First-principles data

formula & symmetry & case & functional & remark & calculated electronic band gap [eV] & experiment \\
\hline
Co$_6$Cu$_3$AlIn$_2$ & C2/m, #12 & - & DFT-HSE06 & - & 0.00 & - \\
Co$_2$Sn$_3$ & P-4c2, #116 & ε$_{biax}$ = +2% in the (001) plane & DFT (LDA) & - & 0.00 & - \\
Ga2BPAs2 & Imm2 & +3% biaxial strain in the (001) plane, other dimensions held & evGW0@r2SCAN & - & 1.05 & - \\
antifluorite dimagnesium carbide & - & ε$_{biax}$ = -1.5% in the (001) plane & DFT-HSE06 & - & 1.38 & - \\
phenacite-type zinc germanate & - & -3% [0001] uniaxial strain & B3LYP & - & 4.19 & unstrained Zn2GeO4 (R-3): band gap 4.68 eV \\
Rb3SbO4 & Imm2 & - & DFT-HSE06 & - & 4.01 & - \\
monoclinic C₁₂H₈AgN₅O₃ & C2 & - & HISS & - & 3.82 & - \\
strontium peroxide & I4/mmm, #139 & P = 9 GPa & DD-RSH-CAM & - & 6.51 & - \\
AlCo & Pnma, #62 & - & rev-vdW-DF2 & - & 0.00 & AlCo (Pm-3m): band gap 0 eV (metallic, no gap) \\
Li9Zn2 & C2/m & - & DFT-HSE06 & - & 0.00 & - \\
In$_2$Al$_4$As$_5$Sb & P3m1, #156 & P = 4 GPa & B3PW91 & - & 1.75 & - \\
LiCd2GaTe4 & I-42m & on the lattice of LiCd2InTe4 & DD-r2SCANH & - & 2.17 & - \\
IrPd$_8$ & I4/mmm, #139 & using the IrFe$_8$ cell parameters & DFT-HSE06 & doubtful: it relaxed to a cell whose proportions differ from the given one's by over 8% & 0.00 & - \\
Hf$_6$RhGa$_2$ & P-62m, #189 & using the Hf$_6$RhSn$_2$ cell parameters & DFT-r2SCAN & - & 0.00 & - \\
Zn$_3$SnS$_4$ & Pm-3m, #221 & - & DFT-r2SCAN & - & 0.00 & - \\
BeCd$_4$Se$_3$Te$_2$ & Imm2, #44 & using the BeZn$_4$Se$_3$Te$_2$ cell parameters & DFT-HSE06 & - & 1.93 & - \\